Within DFT-LDA, GeTiO3 (space group R-3) is found to have a computed E_gap of 1.13 eV.

Neutral Al on the Ga site (AlGa) in Al2AsGaP2 (space group Imm2) (30-atom simulation cell, with respect to the elemental phases) was studied in SCAN (remark: doubtful: it includes the strain energy of another functional's geometry), where its formation energy equals -0.53 eV.